Simulation summary

crystal	system	method	remark	result
SiH3(NMe2) adsorbed on amorphous Si3N4 with 4.3 F and 4.3 NH per nm²	not dissociated, surface concentration 0.86E14 cm-2	r²SCAN+rVV10	one small patch, and a learned potential made the glass; the surface is metastable, as it has a lower form	length of the shortest N-H···N H-bond, measured from the surface H atom to the acceptor 2.00 Å; largest change in C-N bond length on adsorption 0.015 Å; largest change in Si-N bond length on adsorption 0.013 Å
bare Nb(110)	ordered monolayer of the carboxylic acid C13H26O2 (R-COOH → RCOO* + ½ H2, R = dodecyl), 5.21 molecules per nm², 2 per cell	r²SCAN+rVV10 on rev-vdW-DF2 geometries	not checked against measurements	φ (uncoated substrate) 4.68 eV